Computed values

* α-Ti(0001) surface (P63/mmc), 6.9 Å slab: WC electronic density of states near the Fermi level (within about 0.2 eV) 2.055 states/eV per atom
* tetragonal Fe2B(101) surface (I4/mcm), 4.8 Å slab: PBEsol electronic density of states near the Fermi level (within about 0.2 eV) 0.834 states/eV per atom, near-EF spin polarization -44.34 %, maximum spin magnetic moment on a single atom 2.379 μB
* hexagonal WCo(11-20) surface (P-6m2), 4.0 Å slab: r2SCAN electronic density of states near the Fermi level (within about 0.2 eV) 0.660 states/eV per atom, near-EF spin polarization 17.41 %, maximum spin magnetic moment on a single atom 1.641 μB
* trigonal Pt2Rh(0001) surface (P-3m1), 6.8 Å slab: WC electronic density of states near the Fermi level (within about 0.2 eV) 2.213 states/eV per atom
* Mo, (111) slab, ≈8 Å thick, Mo → W substitution at the outermost Mo sites: PBEsol electronic density of states near the Fermi level (within about 0.2 eV) 0.670 states/eV per atom
* rock salt InN(001) surface (Fm-3m), 14.0 Å slab: PBE electronic density of states near the Fermi level (within about 0.2 eV) 0.047 states/eV per atom
* monoclinic HfTaSe4 (P2/m), 2D sheet, 1-layer slab: rev-vdW-DF2 electronic density of states near the Fermi level (within about 0.2 eV) 0.371 states/eV per atom
* orthorhombic MoGe2(100) surface, 12.6 Å slab: optB86b-vdW electronic density of states near the Fermi level (within about 0.2 eV) 0.485 states/eV per atom
* hexagonal VSnH(11-20) surface (P-6m2), 6.5 Å slab: PBEsol electronic density of states near the Fermi level (within about 0.2 eV) 0.764 states/eV per atom
* monoclinic Ni5Ag2(100) surface (C2/m), 5.1 Å slab: PBE electronic density of states near the Fermi level (within about 0.2 eV) 1.228 states/eV per atom, near-EF spin polarization -68.90 %, maximum spin magnetic moment on a single atom 0.705 μB
* tetragonal CuSnO2 (P4mm), 2D sheet, 2 monolayers: PBE+D3(BJ) (remark: doubtful) electronic density of states near the Fermi level (within about 0.2 eV) 0.287 states/eV per atom
* monoclinic W2MoSi6 (C2/m): r2SCAN electronic density of states near the Fermi level (within about 0.2 eV) 0.073 states/eV per atom
* cubic AuGe2(311) surface (Fm-3m), 7.5 Å slab: PBEsol electronic density of states near the Fermi level (within about 0.2 eV) 0.341 states/eV per atom
* tetragonal VAu4(110) surface (I4/m), 9.2 Å slab: PBE electronic density of states near the Fermi level (within about 0.2 eV) 0.868 states/eV per atom, near-EF spin polarization 62.33 %, maximum spin magnetic moment on a single atom 2.133 μB
* hexagonal PbSnSb2 (P-6m2): PBE electronic density of states near the Fermi level (within about 0.2 eV) 0.308 states/eV per atom, avg. Fermi velocity vF 6.269 10⁵ m/s
* orthorhombic Fe6Co5Ni(010) surface (Cmmm), 17.8 Å slab: r2SCAN electronic density of states near the Fermi level (within about 0.2 eV) 0.598 states/eV per atom, near-EF spin polarization -52.50 %, maximum spin magnetic moment on a single atom 3.162 μB
* hexagonal CoAg(11-20) surface (P-6m2), 4.1 Å slab: RPBE electronic density of states near the Fermi level (within about 0.2 eV) 0.942 states/eV per atom, near-EF spin polarization -64.10 %, maximum spin magnetic moment on a single atom 1.946 μB
* Co2B, (101) film, about 8 Å thick, with C for the outermost B: PBEsol electronic density of states near the Fermi level (within about 0.2 eV) 1.183 states/eV per atom, near-EF spin polarization -53.64 %, maximum spin magnetic moment on a single atom 1.153 μB
* LiAg3 (I4/mmm), (100) surface, 8.0 Å film: WC (remark: doubtful: the k-mesh, or the interpolation on it, may be too coarse) electronic density of states near the Fermi level (within about 0.2 eV) 0.442 states/eV per atom
* monoclinic TiPtSTe3 (Pm), 2D sheet, 2 monolayers: LDA (VWN) electronic density of states near the Fermi level (within about 0.2 eV) 0.251 states/eV per atom
* marcasite-type NiSb2(010) surface, 15.7 Å slab: r2SCAN+rVV10 electronic density of states near the Fermi level (within about 0.2 eV) 0.441 states/eV per atom
* rhombohedral Bi (R-3m): LDA (remark: doubtful) electronic density of states near the Fermi level (within about 0.2 eV) 0.041 states/eV per atom
* Pd (Fm-3m), (111) surface, 6.7 Å film: optB86b-vdW electronic density of states near the Fermi level (within about 0.2 eV) 2.421 states/eV per atom
* monoclinic MnFeGe2(100) surface (P21), 4.6 Å slab: PBEsol electronic density of states near the Fermi level (within about 0.2 eV) 0.725 states/eV per atom, near-EF spin polarization -27.66 %, maximum spin magnetic moment on a single atom 2.543 μB
* orthorhombic HfTiB2(100) surface (Pmn21), 6.2 Å slab: PBE electronic density of states near the Fermi level (within about 0.2 eV) 0.603 states/eV per atom
* Mn2AuAl (Pmmm), (110) surface, 9.0 Å film: PBE electronic density of states near the Fermi level (within about 0.2 eV) 0.840 states/eV per atom, near-EF spin polarization -53.36 %, maximum spin magnetic moment on a single atom 3.413 μB
* Ti3NbN4 (R-3m): WC electronic density of states near the Fermi level (within about 0.2 eV) 0.418 states/eV per atom
* B27 TiSi: LDA electronic density of states near the Fermi level (within about 0.2 eV) 0.303 states/eV per atom
* cubic NbNiSi (F-43m): PBE electronic density of states near the Fermi level (within about 0.2 eV) 0.890 states/eV per atom, avg. Fermi velocity vF 3.278 10⁵ m/s
* orthorhombic PtSn4 (Ccce): PBE electronic density of states near the Fermi level (within about 0.2 eV) 0.360 states/eV per atom
* FeB-type LaSi: PBE+D3 electronic density of states near the Fermi level (within about 0.2 eV) 0.808 states/eV per atom
* L21 FeCo2In: PBEsol (remark: doubtful) electronic density of states near the Fermi level (within about 0.2 eV) 0.341 states/eV per atom, near-EF spin polarization 23.91 %